## low-quartz SiO$_2$ (0001) surface covered with geminal silanols at 9.7 OH groups per nm², etch step (*O)SiF3 + NH3(g) → *OH + SiF3(NH2)(g) (NH3 breaking the last Si-O back bond; once the site has reacted with 1 HF), supercell cross-section 1.44 nm²
HSE06-D3(BJ)//r2SCAN+rVV10 with a CCSD(T) cluster correction results
remark: not checked against measurements; a better way to the gas may need less
E$_{des}$ of the gaseous product: 0.81 eV

## Si(111) with a full layer of F, one on each top Si atom, etch step (*Si)3Si• + Br2(g) → (*Si)3SiBr + Br(g) (the dangling bond taking Br from Br2), 1.15 nm^2 surface supercell
RPBE//r2SCAN+rVV10 results
remark: not checked against measurements
energy change on desorption of the gaseous product: 0.03 eV